Computed values

| crystal | space group | method | result |
|---|---|---|---|
| triclinic SrAg2SiSe3S | P1 | r2SCAN+rVV10 | √⟨u_a²⟩ of Ag at 298 K 0.168 Å; rms vibrational amplitude of Ag in the b direction at 298 K 0.169 Å; u_rms,∥c(Ag, 298 K) 0.174 Å; √⟨u_a²⟩ of Sr at 298 K 0.133 Å; rms vibrational amplitude of Sr in the b direction at 298 K 0.126 Å; u_rms,∥c(Sr, 298 K) 0.125 Å |
| Bi2NiGeO6 | R3 | r2SCAN+U | u_rms,∥c(Bi, 298 K) 0.072 Å; rms displacement of Bi perpendicular to c at 298 K 0.083 Å; u_rms,∥c(Ni, 298 K) 0.072 Å; rms displacement of Ni perpendicular to c at 298 K 0.070 Å; u_rms,∥c(Ge, 298 K) 0.065 Å; rms displacement of Ge perpendicular to c at 298 K 0.063 Å |